Calculated properties

[Boltzmann equation in the hybrid HSE06, with Mg's mass set to 112.4] tetragonal MgSnP2 (I-42d, no. 122), temperature: 300, mass of: Mg, mass: 112.4: relative coherence contribution to the lattice thermal conductivity at 300 K (BTE, HSE06, mass of one element modified) = 0.00 %, four-phonon scattering fraction for heat-carrying phonons at 300 K (BTE, HSE06, one element's mass changed) = 12.0 %, phonon mean free path at 50% cumulative lattice thermal conductivity at 300 K (BTE, HSE06, one element's mass changed) = 449.7 nm, a-axis lattice thermal conductivity at 300 K (BTE, HSE06, atomic mass of one element modified) = 25.14 W m-1 K-1, κ_L along b at 300 K (BTE, HSE06, one element's mass modified) = 25.14 W m-1 K-1, lattice thermal conductivity along the c axis at 300 K (BTE, HSE06) with the atomic mass of one element altered = 27.57 W m-1 K-1
[Boltzmann equation in the hybrid HSE06, with Mg's mass set to 112] Li2MgSnS4 (I-4), temperature: 300, mass of: Mg, mass: 112.0: relative coherence contribution to the lattice thermal conductivity at 300 K (BTE, HSE06, mass of one element modified) = 1.20 %, four-phonon scattering fraction for heat-carrying phonons at 300 K (BTE, HSE06, one element's mass changed) = 9.6 %, phonon mean free path at 50% cumulative lattice thermal conductivity at 300 K (BTE, HSE06, one element's mass changed) = 94.9 nm, a-axis lattice thermal conductivity at 300 K (BTE, HSE06, atomic mass of one element modified) = 6.53 W m-1 K-1, κ_L along b at 300 K (BTE, HSE06, one element's mass modified) = 6.53 W m-1 K-1, lattice thermal conductivity along the c axis at 300 K (BTE, HSE06) with the atomic mass of one element altered = 9.31 W m-1 K-1
[Boltzmann equation in the hybrid HSE06, with S's mass set to 79] tetragonal Zn2GeS4 (I-42m, no. 121), temperature: 300, mass of: S, mass: 79.0: relative coherence contribution to the lattice thermal conductivity at 300 K (BTE, HSE06, mass of one element modified) = 0.90 %, four-phonon scattering fraction for heat-carrying phonons at 300 K (BTE, HSE06, one element's mass changed) = 8.9 %, phonon mean free path at 50% cumulative lattice thermal conductivity at 300 K (BTE, HSE06, one element's mass changed) = 106.1 nm, a-axis lattice thermal conductivity at 300 K (BTE, HSE06, atomic mass of one element modified) = 7.10 W m-1 K-1, κ_L along b at 300 K (BTE, HSE06, one element's mass modified) = 7.10 W m-1 K-1, lattice thermal conductivity along the c axis at 300 K (BTE, HSE06) with the atomic mass of one element altered = 12.42 W m-1 K-1
[Boltzmann equation in the hybrid HSE06, with O's mass set to 1] MgO, temperature: 300, mass of: O, mass: 1.0: relative coherence contribution to the lattice thermal conductivity at 300 K (BTE, HSE06, mass of one element modified) = 0.00 %, four-phonon scattering fraction for heat-carrying phonons at 300 K (BTE, HSE06, one element's mass changed) = 6.0 %, phonon mean free path at 50% cumulative lattice thermal conductivity at 300 K (BTE, HSE06, one element's mass changed) = 93.9 nm, a-axis lattice thermal conductivity at 300 K (BTE, HSE06, atomic mass of one element modified) = 92.92 W m-1 K-1, κ_L along b at 300 K (BTE, HSE06, one element's mass modified) = 92.92 W m-1 K-1, lattice thermal conductivity along the c axis at 300 K (BTE, HSE06) with the atomic mass of one element altered = 92.92 W m-1 K-1
[Boltzmann equation in the hybrid HSE06, with Ge's mass set to 28.1] Zn2SnGeN4 (Pmn21), temperature: 300, mass of: Ge, mass: 28.1: relative coherence contribution to the lattice thermal conductivity at 300 K (BTE, HSE06, mass of one element modified) = 0.34 %, four-phonon scattering fraction for heat-carrying phonons at 300 K (BTE, HSE06, one element's mass changed) = 3.9 %, phonon mean free path at 50% cumulative lattice thermal conductivity at 300 K (BTE, HSE06, one element's mass changed) = 488.4 nm, a-axis lattice thermal conductivity at 300 K (BTE, HSE06, atomic mass of one element modified) = 48.30 W m-1 K-1, κ_L along b at 300 K (BTE, HSE06, one element's mass modified) = 41.84 W m-1 K-1, lattice thermal conductivity along the c axis at 300 K (BTE, HSE06) with the atomic mass of one element altered = 47.08 W m-1 K-1
[Boltzmann equation in the hybrid HSE06, with Mg's mass set to 72] orthorhombic Cs2Mg3Te4 (Ibam, no. 72), temperature: 300, mass of: Mg, mass: 72.0: relative coherence contribution to the lattice thermal conductivity at 300 K (BTE, HSE06, mass of one element modified) = 18.52 %, four-phonon scattering fraction for heat-carrying phonons at 300 K (BTE, HSE06, one element's mass changed) = 20.5 %, phonon mean free path at 50% cumulative lattice thermal conductivity at 300 K (BTE, HSE06, one element's mass changed) = 6.6 nm, a-axis lattice thermal conductivity at 300 K (BTE, HSE06, atomic mass of one element modified) = 0.64 W m-1 K-1, κ_L along b at 300 K (BTE, HSE06, one element's mass modified) = 0.54 W m-1 K-1, lattice thermal conductivity along the c axis at 300 K (BTE, HSE06) with the atomic mass of one element altered = 0.33 W m-1 K-1
[Boltzmann equation in the hybrid HSE06, with Rb's mass set to 300] RbMoSbO6 (Ima2), temperature: 300, mass of: Rb, mass: 300.0: relative coherence contribution to the lattice thermal conductivity at 300 K (BTE, HSE06, mass of one element modified) = 19.68 %, four-phonon scattering fraction for heat-carrying phonons at 300 K (BTE, HSE06, one element's mass changed) = 10.2 %, phonon mean free path at 50% cumulative lattice thermal conductivity at 300 K (BTE, HSE06, one element's mass changed) = 4.1 nm, a-axis lattice thermal conductivity at 300 K (BTE, HSE06, atomic mass of one element modified) = 2.54 W m-1 K-1, κ_L along b at 300 K (BTE, HSE06, one element's mass modified) = 1.94 W m-1 K-1, lattice thermal conductivity along the c axis at 300 K (BTE, HSE06) with the atomic mass of one element altered = 1.39 W m-1 K-1
[Boltzmann equation in the hybrid HSE06, with Sr's mass set to 40.1] pseudowollastonite-type SrSiO3, temperature: 300, mass of: Sr, mass: 40.1: relative coherence contribution to the lattice thermal conductivity at 300 K (BTE, HSE06, mass of one element modified) = 16.32 %, four-phonon scattering fraction for heat-carrying phonons at 300 K (BTE, HSE06, one element's mass changed) = 8.9 %, phonon mean free path at 50% cumulative lattice thermal conductivity at 300 K (BTE, HSE06, one element's mass changed) = 24.1 nm, a-axis lattice thermal conductivity at 300 K (BTE, HSE06, atomic mass of one element modified) = 2.57 W m-1 K-1, κ_L along b at 300 K (BTE, HSE06, one element's mass modified) = 2.49 W m-1 K-1, lattice thermal conductivity along the c axis at 300 K (BTE, HSE06) with the atomic mass of one element altered = 3.14 W m-1 K-1
[Boltzmann equation in the hybrid HSE06, with Hf's mass set to 88.9] orthorhombic Y2HfO5 (Cmcm, no. 63), temperature: 300, mass of: Hf, mass: 88.9: relative coherence contribution to the lattice thermal conductivity at 300 K (BTE, HSE06, mass of one element modified) = 3.41 %, four-phonon scattering fraction for heat-carrying phonons at 300 K (BTE, HSE06, one element's mass changed) = 5.4 %, phonon mean free path at 50% cumulative lattice thermal conductivity at 300 K (BTE, HSE06, one element's mass changed) = 63.6 nm, a-axis lattice thermal conductivity at 300 K (BTE, HSE06, atomic mass of one element modified) = 12.89 W m-1 K-1, κ_L along b at 300 K (BTE, HSE06, one element's mass modified) = 9.67 W m-1 K-1, lattice thermal conductivity along the c axis at 300 K (BTE, HSE06) with the atomic mass of one element altered = 15.13 W m-1 K-1
[Boltzmann equation in the hybrid HSE06, with Hg's mass set to 107.9] tetragonal AgHg2GaTe4 (I-42m, no. 121), temperature: 300, mass of: Hg, mass: 107.9: relative coherence contribution to the lattice thermal conductivity at 300 K (BTE, HSE06, mass of one element modified) = 6.62 %, four-phonon scattering fraction for heat-carrying phonons at 300 K (BTE, HSE06, one element's mass changed) = 30.5 %, phonon mean free path at 50% cumulative lattice thermal conductivity at 300 K (BTE, HSE06, one element's mass changed) = 66.3 nm, a-axis lattice thermal conductivity at 300 K (BTE, HSE06, atomic mass of one element modified) = 1.49 W m-1 K-1, κ_L along b at 300 K (BTE, HSE06, one element's mass modified) = 1.49 W m-1 K-1, lattice thermal conductivity along the c axis at 300 K (BTE, HSE06) with the atomic mass of one element altered = 1.38 W m-1 K-1
[Boltzmann equation in the hybrid HSE06, with Mg's mass set to 112.4] orthorhombic MgCd2Te3 (Imm2, no. 44), temperature: 300, grain: 20, mass of: Mg, mass: 112.4: relative coherence contribution to the lattice thermal conductivity at 300 K (BTE, HSE06, mass of one element modified) = 1.48 %, four-phonon scattering fraction for heat-carrying phonons at 300 K (BTE, HSE06, one element's mass changed) = 21.9 %, phonon mean free path at 50% cumulative lattice thermal conductivity at 300 K (BTE, HSE06, one element's mass changed) = 193.9 nm, a-axis lattice thermal conductivity at 300 K (BTE, HSE06, atomic mass of one element modified) = 6.66 W m-1 K-1, κ_L along b at 300 K (BTE, HSE06, one element's mass modified) = 6.32 W m-1 K-1, lattice thermal conductivity along the c axis at 300 K (BTE, HSE06) with the atomic mass of one element altered = 6.46 W m-1 K-1